Calculated properties

compound  method  remark  thermochemical onset at 0 K [eV]
gas-phase dissociative electron attachment e⁻ + ZrCl3(NEtMe) → ZrCl2(NEtMe) + Cl⁻  ωB97M-V//ωB97X-D3(BJ)  not checked against measurements  1.44